Computed values

At the PBE+U level, BaMnF4 (space group Cmc21) shows an isotropic shear modulus of 20.9 GPa, a polycrystalline Young's modulus E of 55.3 GPa, a Poisson coefficient ν in the isotropic approximation of 0.322, an elastic tensor component C11 of 121 GPa, an elastic tensor component C12 of 32.8 GPa and an elastic tensor component C13 of 51.7 GPa.